crystal, space group, system, theory, remark, result
Hf2 K1 La1 O6, Amm2, -, PBE0, -, computed bandgap 5.85 eV
C2 Cr1 Ti1, R-3m, "uniaxially strained by -3.6% along [0001], zero transverse strain", PET-OMat-S (machine-learned potential), without LO-TO splitting, highest Γ-point phonon frequency 720 cm⁻¹
SnGe3Se3Te, Pm, +1.5% uniaxial strain along [010], rev-vdW-DF2, -, lattice parameter a 4.399 Å; b-axis lattice constant 4.101 Å; c-axis lattice parameter 11.45 Å; mass per unit volume 5.636 g/cm3; mean nearest-neighbour distance 2.640 Å; shortest Te nearest-neighbour distance 2.791 Å
Ca1 O2 Ru1 Se1, P4/mmm, -, PW91, doubtful, net magnetic moment μ 0.08 μB per atom